Computed values

With HSE03, we obtain for the (001) surface of ordered Sn0.5Ge0.5O2 (space group Pmmm, #47) (9.8 Å film) an ionization energy of 7.67 eV.
With HSE06, we obtain for the (110) surface of NbW3 (space group Fm-3m, #225) (4.5 Å film) a work function of 4.50 eV.
Calculations on ScZn3AlO6 (space group R3m) with r2SCAN yield a lattice constant a of 3.216 Å and a lattice constant c of 41.13 Å.
With BEEF-vdW, we obtain for the (001) surface of HfPd4Au4 (space group I4/mmm, #139) (5.8 Å film) a density of states within about 0.2 eV of the Fermi level of 0.570 states/eV per atom.
With r2SCAN, we obtain for the (100) surface of Ag3Sn (space group Imm2, #44) (4.7 Å film) a surface energy of 0.70 J/m2.
Calculations on In substituting for W in scheelite-type BaWO4 (space group I41/a) (1 in 8) with DD-r2SCANH yield a calculated widest gap near the Fermi level of 3.174 eV, a calculated gap between filled and empty levels of 1.332 eV, a net spin moment of the cell of 3 μB and a largest spin moment on one atom of 0.615 μB.
Calculations on the (001) surface of Ba2CaS3 (space group Immm, #71) (13.0 Å film) with GW (G0W0 from r2SCAN) yield a calculated band gap of 3.92 eV.
Calculations on ordered In0.8Al0.2As (space group I-4, #82) with N12-SX yield a calculated smallest direct gap of 0.954 eV.
Calculations on an aluminum-for-indium substitution in Ag4InBi (space group F-43m, #216) (1 in 4) with optB88-vdW (remark: doubtful: it includes the strain energy of another functional's geometry) yield a substitution energy of 0.49 eV.
Calculations on the (10-10) surface of YCuIn (space group P-62m, #189) (12.9 Å film) with r2SCAN yield a density of states within about 0.2 eV of the Fermi level of 0.675 states/eV per atom.
With r2SCAN+D3(BJ)-ATM+SOC, we obtain for the (100) surface of CsGaP (space group Immm, #71) (3.8 Å film) an electron affinity of 1.98 eV.
With r2SCAN, we obtain for I substituting for Cl (site 1 of 2) in Bi2STeCl2 (space group P3m1) (1 in 8) (remark: doubtful: it includes the strain energy of another functional's geometry) a substitution energy of 0.67 eV.